Simulation summary

bare W(110), ordered monolayer of the phosphonic acid C4H11O3P (R-PO(OH)2 → RPO3* + H2, R = butyl), 3.54 molecules per nm², 1 per cell by optB88-vdW on rev-vdW-DF2 geometries (remark: this kind of calculation missed its lab check; such changes were mostly too negative; noisy by about 0.05 eV) => ΔWF upon coating -1.50 eV
clean rhodium (111) surface, ordered monolayer of the thiol C12H26S (R-SH → RS* + ½ H2, R = dodecyl), 5.36 molecules per nm², 1 per cell by r2SCAN+rVV10 on rev-vdW-DF2 geometries (remark: this kind of calculation missed its lab check; such changes were mostly too negative) => ΔWF upon coating -1.97 eV
bare TiN(100), ordered monolayer of the phosphonic acid C6H7O3P (R-PO(OH)2 → RPO3* + H2, R = phenyl), 3.74 molecules per nm², 1 per cell by rev-vdW-DF2 (remark: this kind of calculation missed its lab check; such changes were mostly too negative) => ΔWF upon coating 0.37 eV
bare α-Al2O3(0001), ordered monolayer of the phosphonic acid C2H7O3P (R-PO(OH)2 → RPO3H* + H*, R = ethyl, H* on a surface anion), 2.56 molecules per nm², 1 per cell by optB88-vdW on rev-vdW-DF2 geometries (remark: this kind of calculation missed its lab check; such changes were mostly too negative; protons moved, so the layer isn't quite the equation's product; includes a rearrangement of the surface) => work function shift ΔΦ on coating (vacuum-level step, excluding band bending) -0.46 eV